Simulation summary

Formula; Symmetry; Functional; Result
PdGeSeS2; C2/m; r2SCAN+rVV10 and r2SCAN; "Fröhlich coupling constant α for electrons 0.201; conduction-band polaron binding energy 7.6 meV; electron-polaron mass m_pol 0.43 m_e; dimensionless Fröhlich hole–phonon coupling constant 0.333; polaron binding energy for holes 13 meV; m* (hole polaron) 1.2 m_e"
Sr2YCu2GaO7; Ima2; r²SCAN; "spontaneous electric polarisation (P_s) 22.9 μC/cm2; ferroelectric switching barrier (upper bound) 42.7 meV per atom; upper limit on the depth of the polar energy well 42.7 meV per atom; intrinsic coercive field E_c (upper bound) 36.2 MV/cm; energy difference ΔE (non-polar reference minus polar structure) 42.7 meV per atom"